r²SCAN gives YZrN2 (R-3m) a minimum ħω_p over polarizations of 6.05 eV, a solar absorption efficiency of a flat surface of 31 %, a localized surface plasmon resonance quality factor −ε<sub>1</sub>/ε<sub>2</sub> at 633 nm of 3.70, a reflectance at 633 nm of 81 %, a 633 nm reflectivity contrast between light polarizations of 3 points and an E<sub>p</sub>,mid/E<sub>p</sub>,max of the three principal plasma energies of 0.95.

GGA-PBEsol gives ZrSiP (Pnma) (wavelength: 633, thickness: 10) a minimum ħω_p over polarizations of 3.35 eV, a reflectance at 633 nm of 50 %, a localized surface plasmon resonance quality factor −ε<sub>1</sub>/ε<sub>2</sub> at 633 nm of 0.00, a CIE L* of 76, an a* of 1 and a b* of 1.

GGA-PBEsol predicts that PtGaSi (F-43m) (wavelength: 633, thickness: 10) has a minimum ħω_p over polarizations of 7.10 eV, a reflectance at 633 nm of 53 %, a localized surface plasmon resonance quality factor −ε<sub>1</sub>/ε<sub>2</sub> at 633 nm of 0.36, a CIE L* of 76, an a* of 1 and a b* of 6.

r²SCAN gives TaN (P-62m) a minimum ħω_p over polarizations of 3.21 eV, a solar absorption efficiency of a flat surface of 54 %, a localized surface plasmon resonance quality factor −ε<sub>1</sub>/ε<sub>2</sub> at 633 nm of 0.00 and a reflectance at 633 nm of 43 %.

r2SCAN+rVV10 predicts that Y3C3SCl (C2/m) (wavelength: 633, thickness: 10) has a minimum ħω_p over polarizations of 0.18 eV, a transparency bandwidth above the lowest plasmon energy of 0.00 eV, a reflectance at 633 nm of 41 %, a localized surface plasmon resonance quality factor −ε<sub>1</sub>/ε<sub>2</sub> at 633 nm of 0.00, a CIE L* of 69 and an a* of 1.

GGA-PBEsol gives SrCa<sub>3</sub>Pd (Pm-3m) (wavelength: 633, thickness: 10) a minimum ħω_p over polarizations of 3.41 eV, a reflectance at 633 nm of 64 %, a localized surface plasmon resonance quality factor −ε<sub>1</sub>/ε<sub>2</sub> at 633 nm of 0.88, a CIE L* of 86, an a* of -8 and a b* of 17.

r²SCAN gives half-Heusler MgNiSb (F-43m) a minimum ħω_p over polarizations of 5.88 eV, a solar absorption efficiency of a flat surface of 45 %, a localized surface plasmon resonance quality factor −ε<sub>1</sub>/ε<sub>2</sub> at 555 nm of 0.00, a reflectance at 555 nm of 10 %, a luminous transmittance in daylight (10 nm film) of 76 % and a 555 nm reflectivity contrast between light polarizations of 0 points.

GGA-PBE predicts that Ta<sub>2</sub>W<sub>5</sub>Ru (Fmmm) (wavelength: 633, thickness: 10) has a minimum ħω_p over polarizations of 4.65 eV, a reflectance at 633 nm of 63 %, a localized surface plasmon resonance quality factor −ε<sub>1</sub>/ε<sub>2</sub> at 633 nm of 0.13, a CIE L* of 82, an a* of 0.00 and a b* of 3.

r²SCAN gives NaB2P2 (P-3m1) a minimum ħω_p over polarizations of 2.71 eV, a solar absorption efficiency of a flat surface of 68 %, a localized surface plasmon resonance quality factor −ε<sub>1</sub>/ε<sub>2</sub> at 633 nm of 0.00, a reflectance at 633 nm of 28 %, a luminous transmittance in daylight (10 nm film) of 52 % and a 633 nm reflectivity contrast between light polarizations of 29 points.

GGA-PBEsol gives NaSrHg<sub>2</sub> (Fm-3m) (wavelength: 800, thickness: 10) a minimum ħω_p over polarizations of 5.63 eV, an E<sub>p</sub>,mid/E<sub>p</sub>,max of the three principal plasma energies of 1, a reflectance at 800 nm of 92 %, a localized surface plasmon resonance quality factor −ε<sub>1</sub>/ε<sub>2</sub> at 800 nm of 5.00, a CIE L* of 87 and an a* of -2.

GGA-PBEsol gives K<sub>3</sub>AuC<sub>14</sub> (P2) (wavelength: 633, thickness: 10) a minimum ħω_p over polarizations of 0.53 eV, an E<sub>p</sub>,mid/E<sub>p</sub>,max of the three principal plasma energies of 0.98, a transparency bandwidth above the lowest plasmon energy of 0.60 eV, a reflectance at 633 nm of 10 %, a localized surface plasmon resonance quality factor −ε<sub>1</sub>/ε<sub>2</sub> at 633 nm of 0.00 and a CIE L* of 38.

GGA-PBEsol predicts that RbZr3C2O2 (P3m1) (wavelength: 633, thickness: 10) has a minimum ħω_p over polarizations of 0.13 eV, a transparency bandwidth above the lowest plasmon energy of 0.09 eV, a reflectance at 633 nm of 38 %, a localized surface plasmon resonance quality factor −ε<sub>1</sub>/ε<sub>2</sub> at 633 nm of 0.00, a CIE L* of 56 and an a* of 16.